DFT results

We ran rev-vdW-DF2 on SrZrPd2 in P4/mmm (-0.5% (001) biaxial strain) (remark: without LO-TO splitting) and found that its highest zone-center phonon is 178 cm⁻¹.
We ran rev-vdW-DF2 on TiPdAu in I4mm and found that its density of states within about 0.2 eV of the Fermi level is 0.531 states/eV per atom and its mean Fermi velocity is 3.590 10⁵ m/s.
When In2BNAs2 in Cm is calculated with LDA, the density of states within about 0.2 eV of the Fermi level is 0.093 states/eV per atom.
When PtAu in P4/nmm is calculated with optB88-vdW, the density of states within about 0.2 eV of the Fermi level is 0.984 states/eV per atom and the mean Fermi velocity is 3.712 10⁵ m/s.